DFT results

BFeY (space group P4/nmm)
functional: PBEsol+SOC
net moment: 0.3 μB per atom

Co₃NiRu (space group Cmcm)
functional: DFT (PBEsol)
net moment: 0.9 μB per atom

CuO₂Sr, film with its surfaces parallel to the (100) planes, about 9 Å thick, with Ni for the outermost Cu
functional: r2SCAN meta-GGA
net moment: 0.2 μB per atom

CuF₆NiSr (1 0 0) surface (space group C2), 8.1 Å film
functional: r2SCAN meta-GGA
net moment: 0.3 μB per atom